Calculated properties

At the DFT (r2SCAN) level, tetragonal Yb2TlGe2 (space group P4/mbm) shows a net moment of 0.0 μB per atom.

According to DFT (r2SCAN), Hg3Ge3Si5O17 (space group P1) has a calculated Kane energy of the transition across the least direct gap of 4.25 eV.